Computed values

* SnSiGeN4 (space group Pm): HSE (remark: doubtful: it includes the strain energy of another functional's geometry) energy of mixing from SnGe2N4 and SnSi2N4 in the Pm structure -23.26 meV/atom